First-principles data

According to r2SCAN meta-GGA, a sheet of W2Mo2S5Se3 (+3.6% uniaxial strain in its plane, at right angles to a shortest lattice vector) (remark: doubtful) has an electron affinity χ of 4.03 eV.
According to DFT (PBEsol), a sheet of HfZrS4 (-1% biaxial strain in its plane) has an electron affinity χ of 5.35 eV.
According to r2SCAN meta-GGA, a 2D form of TiS2 (on the lattice of TiSe2) has an electron affinity χ of 5.74 eV.
According to DFT (PBEsol), a 2D form of CdCl2 (+3% uniaxial strain in its plane, at right angles to a shortest lattice vector) has an electron affinity χ of 3.97 eV.
According to DFT (PBE), a 2D form of ordered NbMo0.5W0.5S4 (-1% biaxial strain in its plane) has an electron affinity χ of 5.80 eV.
According to DFT-LDA, a sheet of Sb2SeTe2 (remark: doubtful) has an electron affinity χ of 4.82 eV.
According to DFT (PBE), a sheet of GeSb2SeTe3 (+3.6% uniaxial strain in its plane, at right angles to a shortest lattice vector) (remark: doubtful) has an electron affinity χ of 5.49 eV.
At the DFT (PBEsol) level, a 2D form of ordered Hf0.75Ti0.25Se2 shows an electron affinity χ of 5.26 eV.